Computed values

Calculations on a surface O atom (bonded to H and Si, and to Al of the adsorbate; donating an H bond to O; 0.2 Å below the adsorbate-free surface's top heavy atom) beside intact adsorbed Al2Me6 on α-cristobalite SiO2(101) slab with single (Q3) silanols at a coverage of 4.9 nm⁻² (coverage 0.61 per nm²) with r²SCAN ΔSCF on r²SCAN+rVV10 geometries (remark: its lab check passed, but had no case like this; partly dissociated, with a bond stretched by over 18%) yield an O 1s core-level binding energy (CLBE, from the surface's pre-adsorption vacuum level, aligned to one measured peak) of 539.47 eV, an E_B(O 1s) − E_B(substrate O 1s) of 1.50 eV, an O 1s CLS in the initial-state approximation, relative to the substrate peak of 1.39 eV and a relaxation contribution to the O 1s chemical shift with respect to the substrate peak of 0.11 eV. Calculations on an O atom (bonded to C, and to Al of the surface) of intact adsorbed acetone on clean α-Al2O3(0001) surface (coverage 0.73 per nm²) with HSE06 ΔSCF on r²SCAN+rVV10 geometries (remark: less sure, as electrons probably drifted into a level that the hole pulls down) yield an O 1s core-level binding energy (CLBE, from the surface's pre-adsorption vacuum level, aligned to one measured peak) of 539.05 eV and an E_B(O 1s) − E_B(substrate O 1s) of 3.82 eV.